DFT results

Formula, Space group, System, Functional, Result
Fe₅SiB₂, "I4/mcm, No. 140", "neutral boron vacancy, B-rich regime", DFT (r2SCAN), unrelaxed E_form 1.28 eV; change in net magnetic moment 0.3 μ_B
Rb₂BaCr₂O₈ (rubidium barium chromium oxide), "R-3m, No. 166", "neutral oxygen vacancy, O-rich growth conditions, 6c site at fractional coordinates (0, 0, 0.33)", DFT (r2SCAN), unrelaxed E_form 4.48 eV; change in net magnetic moment 0.0 μ_B
AlB2-type TiB₂, "P6/mmm, No. 191", "neutral titanium vacancy, Ti-rich regime", DFT (r2SCAN), unrelaxed E_form 5.50 eV; change in net magnetic moment 0.0 μ_B
α-AgGaO2, R-3m, "neutral O vacancy, O-rich", DFT (r2SCAN), unrelaxed E_form 4.53 eV; change in net magnetic moment 0.0 μ_B
Sr₃ScB₃O₉, "R-3, No. 148", "neutral scandium vacancy, Sc-rich growth, Wyckoff site 3b at x = 0, y = 0, z = 0.5", DFT (r2SCAN), unrelaxed E_form 14.71 eV; change in net magnetic moment 3 μ_B
SrP₂ (strontium phosphide), "P2₁/c, No. 14", "neutral strontium vacancy, under Sr-rich growth conditions, 2a site at x = 0, y = 0, z = 0", DFT (r2SCAN), unrelaxed E_form 4.28 eV; change in net magnetic moment 0.0 μ_B
Zr₅AgPb₃ intermetallic, "P6₃/mcm, No. 193", "neutral silver vacancy, Ag-rich regime", DFT (r2SCAN), unrelaxed E_form 0.67 eV; change in net magnetic moment 0.0 μ_B
DyRh₂Si₂ (dysprosium rhodium silicide), "I4/mmm, No. 139", "neutral dysprosium vacancy, Dy-rich regime", DFT (r2SCAN), unrelaxed E_form 4.46 eV; ΔM_tot (excluding 4f moments) 0.0 μ_B
MgNi2Bi4, Cmcm, "neutral Bi vacancy, site 8f at 0 0.44 0.62, Bi-rich", r2SCAN+rVV10, unrelaxed E_form 1.71 eV; change in net magnetic moment 0.0 μ_B
CdCu₂GeTe₄, "I-42m, No. 121", "neutral tellurium vacancy, Te-rich regime", r2SCAN+rVV10, unrelaxed E_form 2.99 eV; change in net magnetic moment 0.0 μ_B
brannerite-type ZnV2O6, C2/m, "neutral O vacancy, site 4i at 0.35 0 0.89, O-rich", DFT (r2SCAN), unrelaxed E_form 4.96 eV; change in net magnetic moment 2 μ_B
TaCoP (tantalum cobalt phosphide), "Pnma, No. 62", "neutral tantalum vacancy, Ta-rich regime", DFT (r2SCAN), unrelaxed E_form 1.69 eV; change in net magnetic moment -3.2 μ_B
La3NbO7, Cmcm, "neutral Nb vacancy, Nb-rich", DFT (r2SCAN), unrelaxed E_form 18.83 eV; change in net magnetic moment 1 μ_B
α-Sn₄Ir, -, "neutral tin vacancy, 3b site at (0.08, 0, 5/6), in the Sn-rich limit", DFT (r2SCAN), unrelaxed E_form 1.12 eV; change in net magnetic moment 0.0 μ_B
parkerite-type Bi₂Rh₃S₂, -, "neutral rhodium vacancy, 4g site at (0, 0.23, 0), under Rh-rich conditions", DFT (r2SCAN), unrelaxed E_form 1.19 eV; change in net magnetic moment 0.0 μ_B
Tm₃FeSi₃ (thulium iron silicide), "C2/m, No. 12", "neutral iron vacancy, Fe-rich regime", DFT (r2SCAN), unrelaxed E_form 1.45 eV; ΔM_tot (excluding 4f moments) 1.6 μ_B